DFT results

a-InGaZnO4 model prepared by cooling at 270 K/ps, O atom (bonded to 2 Ga and 1 Zn; to 1 In, 1 Ga and 1 Zn without the defect; 2.57 Å from the defect) at an O vacancy holding one H (charge -1; as H on metal; the missing O was bonded to 2 In, 1 Ga and 1 Zn; nearest metals Zn at 1.8 Å, In at 1.8 Å, Ga at 1.9 Å, In at 2.7 Å and Ga at 3.3 Å); r2SCAN (remark: such values missed their lab check; a learned potential made the glass; it may ionize in a larger cell; metals trap two of the electrons, and in HSE06 such forms are almost never as stable as charge +1; includes a lasting rearrangement of the glass); C_Q(¹⁷O): 4.59 MHz; EFG asymmetry parameter η: 0.62